Simulation summary

Formula; Case; Theory; Remark; Result
amorphous SiO2 with 4.1×10¹⁴ OH/cm²; "reaction Ru(C6H6)(chd) → Ru(C6H6)* + chd (with further changes of bonds; Ru(C6H6)(chd) = (benzene)(1,3-cyclohexadiene)ruthenium), A = 1.45 nm² per cell"; r2SCAN+rVV10; "not checked against measurements; one patch of a glass that a learned potential made; other bonds change too; the slab has a lower form"; reaction energy to the fully separated products, referenced to the separated reactants 1.42 eV
the reaction CCCCC* → CCCC* + C* on Ru(0001); -; r2SCAN+rVV10//rev-vdW-DF2; not checked against measurements; reaction energy E_rxn, non-interacting separate adsorbates -0.32 eV
SiH4(ads) → SiH3(ads) + H(ads) on Mo(110) at a N(CH3)2 precoverage of 4.5 nm⁻²; in-plane cell area 1.12 nm²; r2SCAN+rVV10//rev-vdW-DF2; "not checked against measurements; the layer rearranges into a higher form than its reference, and a lower one may exist; an adsorbed state may be short-lived; it may split as it lands"; reaction energy E_rxn, non-interacting separate adsorbates -1.30 eV